Simulation summary

The point defect Hᵢ in orthorhombic Ag₂SnSe₃ (Imm2) (in the growth environment that most promotes this defect) was studied in r2SCAN+rVV10 with HSE06 band edges, where its formation energy E_f of the defect with charge +1 for a Fermi level at the top of the valence band equals 1.00 eV and its formation energy E_f of the defect with charge 0 for a Fermi level at the top of the valence band equals 1.05 eV.

Within r2SCAN, the (0001) surface of AlRhO3 (P63/mmc) (ending in half a plane of AlO over O) is found to have an O surface-atom displacement along the outward normal, referenced to the slab center of 0.33 Å and an Al surface-atom displacement along the outward normal, referenced to the slab center of -0.33 Å.

Within HSE06, Ga on Ge's site in α-quartz GeO2 (P3121) is found to have a (+3/0) level relative to the valence band maximum of 1.51 eV, a (+3/0) level's depth below the conduction band minimum of 4.09 eV, a (0/-1) level relative to the valence band maximum of 1.61 eV and a (0/-1) level's depth below the conduction band minimum of 3.99 eV.

Within r2SCAN with HSE06 band edges, S vacancy in rock-salt CdS (Fm-3m) (remark: further charges may be stable) is found to have a (+2/+1) level relative to the valence band maximum of 1.22 eV, a (+2/+1) level's depth below the conduction band minimum of 0.02 eV, a (+1/0) level relative to the valence band maximum of 1.23 eV and a (+1/0) level's depth below the conduction band minimum of 0.00 eV.

Within r2SCAN with HSE06 band edges, Y on Ba's site in BaGeF6 (R-3m) is found to have a number of singly occupied orbitals in the +1 charge state of 0.00, a number of singly occupied orbitals in the 0 charge state of 1 and a number of singly occupied orbitals in the -1 charge state of 0.00.

Within r2SCAN, the tetragonal La₆FeCoIn₂(001) surface (I4mm) (outermost layer La₂In₂, subsurface Fe) is found to have an electron work function of 2.85 eV.

A neutral O vacancy in CaCu3Rh4O12 (Im-3) (O-rich) was studied in r2SCAN (remark: Another defect let the crystal relax to a form that is 3 meV per atom lower, so the crystal may be unstable, though in a metal so small a gain may come from the sampling of k-points), where its ΔE_f equals 2.79 eV.

Within r2SCAN with HSE06 band edges, the point defect v_H in monoclinic RbZn(HSeO₃)₂Cl (P2/c) (remark: further charges may be stable) is found to have a (0/-1) level relative to the valence band maximum of 2.40 eV and a (0/-1) level's depth below the conduction band minimum of 3.50 eV.

Within r2SCAN with HSE06 band edges, the point defect v_Ca in baghdadite (Ca₃ZrSi₂O₉) (Wyckoff position 4e at (0.36, 0.08, 0.39)) is found to have a (-1/-2) level relative to the valence band maximum of 1.86 eV and a (-1/-2) level's depth below the conduction band minimum of 4.48 eV.

Within r2SCAN with HSE06 band edges, Mg-site vanadium in chalcopyrite MgSiP₂ is found to have a (+1/0) level relative to the valence band maximum of 1.10 eV and a (+1/0) level's depth below the conduction band minimum of 0.90 eV.

Interstitial As (Asᵢ) diffusion in cubic Sc₂O₃ (Ia3̄) (bixbyite, charge state -1) was studied in HSE06, where its migration energy (E_m) for three-dimensional transport equals 1.16 eV.

Within DD-RSH-CAM, the point defect Hᵢ in K2NiF4-type Sr₂HfO₄ (remark: The perfect crystal gains by a distortion that a defect or a carrier set off in another calculation, so it is probably unstable at 0 K, and these numbers are for the undistorted form) is found to have a (+1/-1) level relative to the valence band maximum of 4.26 eV and a (+1/-1) level's depth below the conduction band minimum of 2.45 eV.

Within r2SCAN, the trigonal NiPtIrO₆(101̄0) surface (P3̄1c) (outermost layer PtO₂ (out of PtIrO₄), subsurface IrO₂ (out of PtIrO₄) and Ni₂O₄) is found to have a Pt surface-atom displacement along the outward normal, referenced to the slab center of -0.41 Å.

the monoclinic BaPdSn(010) surface (P2₁/c) (outermost layer BaSn, subsurface Pd) was studied in r2SCAN, where its average surface stress (f_xx + f_yy)/2 (positive in tension) equals 0.9 N/m.

Within r2SCAN with HSE06 band edges, inverse spinel Zn₂SnO₄ (Imma) is found to have a p-type doping limit above the VBM of 1.26 eV and an n-type pinning energy below the conduction band minimum of -0.67 eV.

the monoclinic ZnWO₄(001) surface (P2₁/c) (outermost layer O, subsurface O and ZnW, from the bulk band edges) was studied in r2SCAN, where its ionization potential equals 7.42 eV.